Simulation summary

Experiment gives HgTe (F-43m) a hole mobility of 350 cm²/(V s) (298 K).
Q: What does AMSET without the carriers' screening of phonons (r²SCAN's bands fitted to HSE06's, with spin-orbit coupling) give for cinnabar HgTe [P3121] (temperature: 300, bands: hse06, carriers: holes, doping: 19)?
A: The hole mobility at 300 K (AMSET) is 13 cm² V⁻¹ s⁻¹, the AMSET hole mobility along the second-best axis at 300 K is 14 cm² V⁻¹ s⁻¹, the polar optical phonon (POP) fraction of intrinsic hole scattering at 300 K is 94 %, the polar optical phonon scattering rate of holes in the pure crystal at 300 K is 118.9 per ps, the AMSET-calculated mobility at 300 K for a hole concentration of 10¹⁹ cm⁻³ is 13 cm² V⁻¹ s⁻¹ and the p-type conductivity at p = 10¹⁹ cm⁻³ and 300 K (AMSET) is 20 S/cm.